Q: What does LAK on r2SCAN geometries give for an O atom (bonded to 2 In and 1 Ga; 2.70 Å from the defect) at an O vacancy holding two H (charge 0; as two H on metals; the missing O was bonded to 2 Ga and 1 Zn; nearest metals Ga at 1.9 Å, Zn at 2.1 Å, Ga at 2.2 Å, In at 3.4 Å and Ga at 3.7 Å) in low-density non-crystalline InGaZnO$_4$ (mass density 5.24 g/cm³) (remark: such values missed their lab check; a learned potential made the glass)?
A: The C_Q (e²qQ/h) of ¹⁷O is 5.28 MHz.